Crystal	Symmetry	Case	Functional	Remark	Result
Ba4MgSn4Sr3	Pm	-	PBEsol+D3(BJ)	doubtful: the gap is so narrow that the bands may be crossed or inverted	computed minimum direct band gap 0.103 eV
PtS3Se3Zr2	R3	-	HSE06+D3(BJ)	-	computed minimum direct band gap 1.913 eV; 50th-percentile optical transition energy 3.873 eV
AsSbSeTe2	-	2D slab	HSE06@PBE	-	computed minimum direct band gap 0.912 eV
Sb4N6O	Pnnm	-	rMGGAC	-	computed minimum direct band gap 1.999 eV